DFT results

| Crystal | Space group | System | Method | Ionization potential (IP) [eV] |
|---|---|---|---|---|
| magnesium chromium vanadium sulfide MgCr2V2S8 | Imm2, No. 44 | (110)-oriented surface | r²SCAN | 5.67 |